DFT results

| formula | system | functional | remark | result |
|---|---|---|---|---|
| hydroxylated monoclinic HfO$_2$($\bar{1}$11) with 2.3 terminal and 2.3 bridging OH per nm² | ordered monolayer of the silanetriol C8H20O3Si (O-H* + R-Si(OH)3 → O-Si(OH)2R* + H2O, R = octyl), 4.58 molecules per nm², 2 per cell | rev-vdW-DF2 | this kind of calculation missed its lab check; such changes were mostly too negative; the silanes aren't cross-linked | change in work function on coating (the step in the vacuum level, with no band bending) -1.00 eV |
| unmodified AlN (10$\bar{1}$0) surface | ordered monolayer of the carboxylic acid C12H24O3 (R-COOH → RCOO* + H*, R = 11-hydroxyundecyl, H* on a surface anion), 4.32 molecules per nm², 2 per cell | rev-vdW-DF2 | this kind of calculation missed its lab check; such changes were mostly too negative | change in work function on coating (the step in the vacuum level, with no band bending) -0.47 eV |
| clean rutile GeO$_2$(110) | ordered monolayer of the thiol C4H10S (R-SH → RS* + H*, R = butyl, H* on a surface anion), 3.74 molecules per nm², 2 per cell | r2SCAN+rVV10 on rev-vdW-DF2 geometries | this kind of calculation missed its lab check; sensitive to the slab's thickness; such changes were mostly too negative | change in work function on coating (the step in the vacuum level, with no band bending) -1.90 eV |
| pristine Ag(111) | ordered monolayer of the thiol C11H25NS (R-SH → RS* + ½ H2, R = 11-aminoundecyl), 4.63 molecules per nm², 1 per cell | BEEF-vdW on rev-vdW-DF2 geometries | this kind of calculation missed its lab check; without the metal adatoms that real thiolates bind; such changes were mostly too negative | change in work function on coating -0.82 eV |
| unmodified ZrN (100) surface | ordered monolayer of the carboxylic acid C5H10O2 (R-COOH → RCOO* + ½ H2, R = butyl), 3.82 molecules per nm², 2 per cell | r2SCAN+rVV10 on rev-vdW-DF2 geometries | this kind of calculation missed its lab check; such changes were mostly too negative | change in work function on coating 0.27 eV |
| unmodified NiAl (110) surface | ordered monolayer of the carboxylic acid C13H23F3O2 (R-COOH → RCOO* + ½ H2, R = 12,12,12-trifluorododecyl), 3.46 molecules per nm², 2 per cell | BEEF-vdW on rev-vdW-DF2 geometries | this kind of calculation missed its lab check; such changes were mostly too negative | change in work function on coating -0.88 eV |
| unmodified GaN (10$\bar{1}$0) surface | ordered monolayer of the carboxylic acid C9H18O2 (R-COOH → RCOO* + H*, R = octyl, H* on a surface anion), 4.06 molecules per nm², 2 per cell | rev-vdW-DF2 | this kind of calculation missed its lab check; such changes were mostly too negative | change in work function on coating (the step in the vacuum level, with no band bending) -0.88 eV |
| unmodified TiN (100) surface | ordered monolayer of the sulfonic acid C18H38O3S (R-SO3H → RSO3* + ½ H2, R = octadecyl), 3.2 molecules per nm², 2 per cell | BEEF-vdW on rev-vdW-DF2 geometries | this kind of calculation missed its lab check; such changes were mostly too negative | change in work function on coating 0.66 eV |
| pristine Al(111) | ordered monolayer of the carboxylic acid C7HF5O2 (R-COOH → RCOO* + ½ H2, R = pentafluorophenyl), 2.9 molecules per nm², 1 per cell | optB88-vdW on rev-vdW-DF2 geometries | this kind of calculation missed its lab check; such changes were mostly too negative; noisy by about 0.05 eV; a thicker slab binds a little more weakly | change in work function on coating 0.11 eV |
| bare β-Ga2O3(010) | ordered monolayer of the amine C18H39N (R-NH2 → RNH2*, R = octadecyl), 2.91 molecules per nm², 2 per cell | r2SCAN+rVV10 on rev-vdW-DF2 geometries | this kind of calculation missed its lab check; such changes were mostly too negative; includes a rearrangement of the surface | change in work function on coating (the step in the vacuum level, with no band bending) -1.75 eV |
| unmodified RuAl (110) surface | ordered monolayer of the carboxylic acid C19H38O2 (R-COOH → RCOO* + ½ H2, R = octadecyl), 3.99 molecules per nm², 1 per cell | r2SCAN+rVV10 on rev-vdW-DF2 geometries | this kind of calculation missed its lab check; r2SCAN+rVV10's magnetism here may be an artefact; such changes were mostly too negative | change in work function on coating -1.48 eV |
| unmodified MgO (100) surface | ordered monolayer of the carboxylic acid C7H6O2 (R-COOH → RCOO* + H*, R = phenyl, H* on a surface anion), 4.55 molecules per nm², 2 per cell | BEEF-vdW on rev-vdW-DF2 geometries | this kind of calculation missed its lab check; such changes were mostly too negative | change in work function on coating (the step in the vacuum level, with no band bending) 0.50 eV |
| pristine Ru(0001) | ordered monolayer of the phosphonic acid C18H39O3P (R-PO(OH)2 → RPO3H* + ½ H2, R = octadecyl), 4.54 molecules per nm², 2 per cell | rev-vdW-DF2 | this kind of calculation missed its lab check; such changes were mostly too negative | change in work function on coating -2.70 eV |
| bare Nb(110) | ordered monolayer of the carboxylic acid C11H5F17O2 (R-COOH → RCOO* + ½ H2, R = 1H,1H,2H,2H-perfluorodecyl), 3.72 molecules per nm², 2 per cell | r2SCAN+rVV10 on rev-vdW-DF2 geometries | this kind of calculation missed its lab check; such changes were mostly too negative; a carboxylate has bent over, and binds through its carbon too | change in work function on coating 0.93 eV |
| bare CoSi2(111), ending in a Si-Co-Si trilayer | ordered monolayer of the amine C8H19N (R-NH2 → RNH2*, R = octyl), 5.47 molecules per nm², 2 per cell | BEEF-vdW on rev-vdW-DF2 geometries | this kind of calculation missed its lab check; such changes were mostly too negative; not every molecule is bonded to the surface | change in work function on coating -2.70 eV |
| pristine Ir(111) | ordered monolayer of the thiol C6H5F9S (R-SH → RS* + ½ H2, R = 1H,1H,2H,2H-perfluorohexyl), 2.24 molecules per nm², 1 per cell | BEEF-vdW on rev-vdW-DF2 geometries | this kind of calculation missed its lab check; such changes were mostly too negative | change in work function on coating -0.36 eV |
| pristine Pt(111) | ordered monolayer of the thiol C12H23F3S (R-SH → RS* + ½ H2, R = 12,12,12-trifluorododecyl), 4.28 molecules per nm², 2 per cell | BEEF-vdW on rev-vdW-DF2 geometries | this kind of calculation missed its lab check; such changes were mostly too negative | change in work function on coating -0.31 eV |
| unmodified Cu$_2$O (111) surface | ordered monolayer of the carboxylic acid C7HF5O2 (R-COOH → RCOO* + H*, R = pentafluorophenyl, H* on a surface anion), 2.15 molecules per nm², 2 per cell | optB88-vdW on rev-vdW-DF2 geometries | this kind of calculation missed its lab check; such changes were mostly too negative; a non-stoichiometric surface may be more stable; protons moved, so the layer isn't quite the equation's product; includes a rearrangement of the surface | change in work function on coating (the step in the vacuum level, with no band bending) 0.14 eV |
| clean h-La$_2$O$_3$(0001) surface | ordered monolayer of the thiol C8H18S (R-SH → RS* + H*, R = octyl, H* on a surface anion), 3.74 molecules per nm², 2 per cell | rev-vdW-DF2 | this kind of calculation missed its lab check; such changes were mostly too negative; includes a rearrangement of the surface | change in work function on coating (the step in the vacuum level, with no band bending) -0.43 eV |
| pristine Au(111) | ordered monolayer of the alcohol C18H38O (R-OH → RO* + ½ H2, R = octadecyl), 5.49 molecules per nm², 2 per cell | rev-vdW-DF2 | this kind of calculation missed its lab check; such changes were mostly too negative; without the herringbone reconstruction | change in work function on coating -0.76 eV |
| pristine Ti(0001) | ordered monolayer of the thiol C4H10S (R-SH → RS* + ½ H2, R = butyl), 5.39 molecules per nm², 2 per cell | optB88-vdW on rev-vdW-DF2 geometries | this kind of calculation missed its lab check; r2SCAN+rVV10's magnetism here may be an artefact; such changes were mostly too negative; noisy by about 0.05 eV; without spin, though the layer may be magnetic | change in work function on coating -2.07 eV |
| bare β-Mo2N(001) | ordered monolayer of the carboxylic acid C9H18O2 (R-COOH → RCOO* + ½ H2, R = octyl), 5.54 molecules per nm², 1 per cell | r2SCAN+rVV10 on rev-vdW-DF2 geometries | this kind of calculation missed its lab check; r2SCAN+rVV10's magnetism here may be an artefact; such changes were mostly too negative | change in work function on coating -0.90 eV |
| bare rutile TiO2(110) | ordered monolayer of the thiol C10H5F17S (R-SH → RS* + H*, R = 1H,1H,2H,2H-perfluorodecyl, H* on a surface anion), 2.61 molecules per nm², 1 per cell | rev-vdW-DF2 | this kind of calculation missed its lab check; sensitive to the slab's thickness; such changes were mostly too negative | change in work function on coating (the step in the vacuum level, with no band bending) 0.23 eV |
| pristine Cu(110) | ordered monolayer of the phosphonic acid C8H19O3P (R-PO(OH)2 → RPO3H* + ½ H2, R = octyl), 3.72 molecules per nm², 1 per cell | BEEF-vdW on rev-vdW-DF2 geometries | this kind of calculation missed its lab check; such changes were mostly too negative; a thicker slab binds a little more weakly | change in work function on coating -0.53 eV |
| bare WC(0001), ending in W | ordered monolayer of the carboxylic acid C5H10O2 (R-COOH → RCOO* + ½ H2, R = butyl), 3.9 molecules per nm², 2 per cell | rev-vdW-DF2 | this kind of calculation missed its lab check; such changes were mostly too negative; a carboxylate has bent over, and binds through its carbon too | change in work function on coating -1.24 eV |
| pristine Rh(111) | ordered monolayer of the amine C8H19N (R-NH2 → RNH2*, R = octyl), 4.6 molecules per nm², 2 per cell | optB88-vdW on rev-vdW-DF2 geometries | this kind of calculation missed its lab check; such changes were mostly too negative; noisy by about 0.05 eV | change in work function on coating -3.13 eV |
| pristine Re(0001) | ordered monolayer of the phosphonic acid C4H11O3P (R-PO(OH)2 → RPO3H* + ½ H2, R = butyl), 5.08 molecules per nm², 1 per cell | r2SCAN+rVV10 on rev-vdW-DF2 geometries | this kind of calculation missed its lab check; such changes were mostly too negative | change in work function on coating -2.79 eV |
| pristine Co(0001) | ordered monolayer of the carboxylic acid C12H22O2 (R-COOH → RCOO* + ½ H2, R = undec-10-enyl), 3.81 molecules per nm², 1 per cell | r2SCAN+rVV10 on rev-vdW-DF2 geometries | this kind of calculation missed its lab check; such changes were mostly too negative | change in work function on coating -1.18 eV |
| 4H-SiC(0001), with one OH on each top Si atom | ordered monolayer of the aminosilane C15H35NSi (O-H* + R-SiMe2(NMe2) → O-SiMe2R* + HNMe2, R = undecyl), 2.04 molecules per nm², 1 per cell | BEEF-vdW on rev-vdW-DF2 geometries | this kind of calculation missed its lab check; on the hexagonally stacked one of this polytype's two terraces; such changes were mostly too negative; the uncoated slab has two close forms, which differ in work function | change in work function on coating (the step in the vacuum level, with no band bending) 0.05 eV |
| pristine Ta(110) | ordered monolayer of the thiol C11H24S (R-SH → RS* + ½ H2, R = undecyl), 5.21 molecules per nm², 2 per cell | r2SCAN+rVV10 on rev-vdW-DF2 geometries | this kind of calculation missed its lab check; such changes were mostly too negative | change in work function on coating -2.69 eV |
| clean rutile SnO$_2$(110) | ordered monolayer of the thiol C6H6S (R-SH → RS* + H*, R = phenyl, H* on a surface anion), 2.33 molecules per nm², 1 per cell | optB88-vdW on rev-vdW-DF2 geometries | this kind of calculation missed its lab check; sensitive to the slab's thickness; such changes were mostly too negative | change in work function on coating (the step in the vacuum level, with no band bending) -1.20 eV |
| unmodified RuO$_2$ (110) surface | ordered monolayer of the thiol C8H18S (R-SH → RS* + H*, R = octyl, H* on a surface anion), 2.55 molecules per nm², 1 per cell | optB88-vdW on rev-vdW-DF2 geometries | this kind of calculation missed its lab check; r2SCAN+rVV10's magnetism here may be an artefact; such changes were mostly too negative; noisy by about 0.05 eV; without spin, though the layer may be magnetic | change in work function on coating -0.82 eV |